Crystal	Case	Method	Remark	Result
an isolated pair of neutral O and Cd atoms	lowest electronic state found, relative to the separate atoms	scalar-relativistic ωB97M-V	not checked against measurements	interaction energy at a separation of 1.1 Å 33.54 eV; interaction energy at a separation of 1.2 Å 20.00 eV; interaction energy at a separation of 1.3 Å 11.44 eV; interaction energy at a separation of 1.4 Å 6.074 eV; interaction energy at a separation of 1.5 Å 2.795 eV; interaction energy at a separation of 1.6 Å 0.885 eV
isolated neutral Se–W diatomic system	lowest potential curve found, separated-atom asymptote set to zero	scalar-relativistic LDA	not checked against measurements; lacks spin-orbit coupling, which matters here	interaction energy at a separation of 1 Å 190.5 eV; interaction energy at a separation of 1.1 Å 120.1 eV; interaction energy at a separation of 1.2 Å 76.71 eV; interaction energy at a separation of 1.3 Å 47.76 eV; interaction energy at a separation of 1.4 Å 28.11 eV; interaction energy at a separation of 1.5 Å 15.29 eV
isolated neutral P–Bi diatomic system	lowest potential curve found, separated-atom asymptote set to zero	scalar-relativistic MP2	not checked against measurements; lacks spin-orbit coupling, which matters here	interaction energy at a separation of 1 Å 154.8 eV; interaction energy at a separation of 1.1 Å 101.7 eV; interaction energy at a separation of 1.2 Å 67.70 eV; interaction energy at a separation of 1.3 Å 44.91 eV; interaction energy at a separation of 1.4 Å 29.20 eV; interaction energy at a separation of 1.5 Å 18.22 eV
an isolated pair of neutral B and Ag atoms	lowest electronic state found, relative to the separate atoms	scalar-relativistic r²SCAN	not checked against measurements	interaction energy at a separation of 0.4 Å 922.4 eV; interaction energy at a separation of 0.45 Å 672.6 eV; interaction energy at a separation of 0.5 Å 504.0 eV; interaction energy at a separation of 0.6 Å 295.4 eV; interaction energy at a separation of 0.7 Å 170.4 eV; interaction energy at a separation of 0.8 Å 98.08 eV
isolated neutral Be–Tc diatomic system	lowest potential curve found, separated-atom asymptote set to zero	scalar-relativistic Hartree-Fock	not checked against measurements	interaction energy at a separation of 0.8 Å 84.93 eV; interaction energy at a separation of 0.9 Å 52.94 eV; interaction energy at a separation of 1 Å 33.55 eV; interaction energy at a separation of 1.1 Å 21.40 eV; interaction energy at a separation of 1.2 Å 13.98 eV; interaction energy at a separation of 1.3 Å 9.413 eV
isolated neutral Br–Ag diatomic system	lowest potential curve found, separated-atom asymptote set to zero	scalar-relativistic MP2	not checked against measurements	interaction energy at a separation of 1.6 Å 9.089 eV; interaction energy at a separation of 1.8 Å 1.416 eV; interaction energy at a separation of 2 Å -1.727 eV; interaction energy at a separation of 2.2 Å -2.821 eV
isolated neutral As–Hg diatomic system	lowest potential curve found, separated-atom asymptote set to zero	scalar-relativistic ωB97M-V	not checked against measurements	interaction energy at a separation of 0.35 Å 9080.6 eV; interaction energy at a separation of 0.4 Å 6254.4 eV; interaction energy at a separation of 0.45 Å 4420.4 eV; interaction energy at a separation of 0.5 Å 3155.0 eV; interaction energy at a separation of 0.6 Å 1664.9 eV; interaction energy at a separation of 0.7 Å 948.5 eV
isolated neutral Co–Nb diatomic system	lowest potential curve found, separated-atom asymptote set to zero	scalar-relativistic CCSD(T)	not checked against measurements; less sure, as one determinant describes the pair poorly	interaction energy at a separation of 1.2 Å 32.68 eV; interaction energy at a separation of 1.3 Å 17.73 eV; interaction energy at a separation of 1.5 Å 3.663 eV; interaction energy at a separation of 1.6 Å 0.406 eV; interaction energy at a separation of 1.8 Å -1.091 eV; interaction energy at a separation of 2 Å -1.940 eV
isolated neutral Ca–Sc diatomic system	lowest potential curve found, separated-atom asymptote set to zero	scalar-relativistic r²SCAN	not checked against measurements	interaction energy at a separation of 1.8 Å 3.665 eV; interaction energy at a separation of 2 Å 1.684 eV; interaction energy at a separation of 2.2 Å 0.686 eV; interaction energy at a separation of 2.4 Å 0.188 eV; interaction energy at a separation of 2.6 Å -0.310 eV; interaction energy at a separation of 2.8 Å -0.574 eV
an isolated pair of neutral V and Pb atoms	lowest electronic state found, relative to the separate atoms	scalar-relativistic ωB97M-V	not checked against measurements; lacks spin-orbit coupling, which matters here	interaction energy at a separation of 1.6 Å 16.73 eV; interaction energy at a separation of 1.8 Å 6.880 eV; interaction energy at a separation of 2 Å 2.212 eV; interaction energy at a separation of 2.2 Å 0.064 eV; interaction energy at a separation of 2.4 Å -0.969 eV
isolated neutral Cr–Sb diatomic system	lowest potential curve found, separated-atom asymptote set to zero	scalar-relativistic Hartree-Fock	not checked against measurements	interaction energy at a separation of 0.7 Å 627.9 eV; interaction energy at a separation of 0.8 Å 392.9 eV; interaction energy at a separation of 0.9 Å 259.0 eV; interaction energy at a separation of 1 Å 174.8 eV; interaction energy at a separation of 1.1 Å 117.4 eV; interaction energy at a separation of 1.2 Å 78.21 eV
isolated neutral Ru–Ag diatomic system	lowest potential curve found, separated-atom asymptote set to zero	scalar-relativistic LDA	not checked against measurements	interaction energy at a separation of 1.4 Å 32.90 eV; interaction energy at a separation of 1.5 Å 20.43 eV; interaction energy at a separation of 1.6 Å 12.37 eV; interaction energy at a separation of 1.8 Å 3.703 eV; interaction energy at a separation of 2 Å -0.288 eV; interaction energy at a separation of 2.2 Å -1.833 eV
isolated neutral S–Cd diatomic system	lowest potential curve found, separated-atom asymptote set to zero	scalar-relativistic r²SCAN	not checked against measurements	interaction energy at a separation of 0.6 Å 819.4 eV; interaction energy at a separation of 0.7 Å 498.6 eV; interaction energy at a separation of 0.8 Å 297.1 eV; interaction energy at a separation of 0.9 Å 179.3 eV; interaction energy at a separation of 1 Å 111.3 eV; interaction energy at a separation of 1.1 Å 70.97 eV
isolated neutral Mg–Fe diatomic system	lowest potential curve found, separated-atom asymptote set to zero	scalar-relativistic ωB97M-V	not checked against measurements	interaction energy at a separation of 0.15 Å 10631.6 eV; interaction energy at a separation of 0.2 Å 6058.7 eV; interaction energy at a separation of 0.25 Å 3832.6 eV; interaction energy at a separation of 0.3 Å 2585.3 eV; interaction energy at a separation of 0.35 Å 1742.1 eV; interaction energy at a separation of 0.4 Å 1203.2 eV
isolated neutral Hf–Os diatomic system	lowest potential curve found, separated-atom asymptote set to zero	scalar-relativistic r²SCAN	not checked against measurements; lacks spin-orbit coupling, which matters here	interaction energy at a separation of 1.1 Å 155.7 eV; interaction energy at a separation of 1.2 Å 91.69 eV; interaction energy at a separation of 1.3 Å 52.69 eV; interaction energy at a separation of 1.4 Å 28.74 eV; interaction energy at a separation of 1.5 Å 14.09 eV; interaction energy at a separation of 1.6 Å 5.230 eV
an isolated pair of neutral F and Sc atoms	lowest electronic state found, relative to the separate atoms	scalar-relativistic Hartree-Fock	not checked against measurements	interaction energy at a separation of 0.125 Å 9536.0 eV; interaction energy at a separation of 0.15 Å 6987.7 eV; interaction energy at a separation of 0.2 Å 4053.2 eV; interaction energy at a separation of 0.25 Å 2530.2 eV; interaction energy at a separation of 0.3 Å 1684.8 eV; interaction energy at a separation of 0.35 Å 1186.1 eV
isolated neutral H–Y diatomic system	lowest potential curve found, separated-atom asymptote set to zero	scalar-relativistic MP2	not checked against measurements	interaction energy at a separation of 0.25 Å 516.2 eV; interaction energy at a separation of 0.3 Å 355.8 eV; interaction energy at a separation of 0.35 Å 257.9 eV; interaction energy at a separation of 0.4 Å 192.3 eV; interaction energy at a separation of 0.45 Å 145.2 eV; interaction energy at a separation of 0.5 Å 110.5 eV
isolated neutral O–Na diatomic system	lowest potential curve found, separated-atom asymptote set to zero	scalar-relativistic LDA	not checked against measurements	interaction energy at a separation of 0.07 Å 11398.0 eV; interaction energy at a separation of 0.1 Å 6762.3 eV; interaction energy at a separation of 0.125 Å 4740.6 eV; interaction energy at a separation of 0.15 Å 3491.3 eV; interaction energy at a separation of 0.2 Å 2108.4 eV; interaction energy at a separation of 0.25 Å 1382.4 eV
isolated neutral Co–Sb diatomic system	lowest potential curve found, separated-atom asymptote set to zero	scalar-relativistic CCSD(T)	not checked against measurements	interaction energy at a separation of 1.4 Å 25.83 eV; interaction energy at a separation of 1.5 Å 15.87 eV; interaction energy at a separation of 1.6 Å 9.461 eV; interaction energy at a separation of 1.8 Å 2.774 eV; interaction energy at a separation of 2.2 Å -0.947 eV
isolated neutral Ge–Xe diatomic system	lowest potential curve found, separated-atom asymptote set to zero	scalar-relativistic MP2	not checked against measurements	interaction energy at a separation of 1.3 Å 62.38 eV; interaction energy at a separation of 1.4 Å 43.33 eV; interaction energy at a separation of 1.5 Å 30.14 eV; interaction energy at a separation of 1.6 Å 20.95 eV; interaction energy at a separation of 1.8 Å 10.06 eV; interaction energy at a separation of 2 Å 4.739 eV
isolated neutral Ni–Sn diatomic system	lowest potential curve found, separated-atom asymptote set to zero	scalar-relativistic ωB97M-V	not checked against measurements	interaction energy at a separation of 2.2 Å -1.598 eV
isolated neutral N–Tl diatomic system	lowest potential curve found, separated-atom asymptote set to zero	scalar-relativistic r²SCAN	not checked against measurements	interaction energy at a separation of 0.5 Å 902.3 eV; interaction energy at a separation of 0.6 Å 502.1 eV; interaction energy at a separation of 0.7 Å 288.9 eV
isolated neutral Ne–Te diatomic system	lowest potential curve found, separated-atom asymptote set to zero	scalar-relativistic PBE0	not checked against measurements	interaction energy at a separation of 1.8 Å 3.542 eV; interaction energy at a separation of 2 Å 2.206 eV; interaction energy at a separation of 2.2 Å 1.226 eV; interaction energy at a separation of 2.4 Å 0.634 eV; interaction energy at a separation of 2.6 Å 0.320 eV; interaction energy at a separation of 2.8 Å 0.157 eV
isolated neutral C–Tl diatomic system	lowest potential curve found, separated-atom asymptote set to zero	scalar-relativistic LDA	not checked against measurements	interaction energy at a separation of 0.2 Å 7670.5 eV; interaction energy at a separation of 0.25 Å 4760.1 eV; interaction energy at a separation of 0.3 Å 3120.2 eV; interaction energy at a separation of 0.35 Å 2109.7 eV; interaction energy at a separation of 0.4 Å 1475.7 eV; interaction energy at a separation of 0.45 Å 1065.2 eV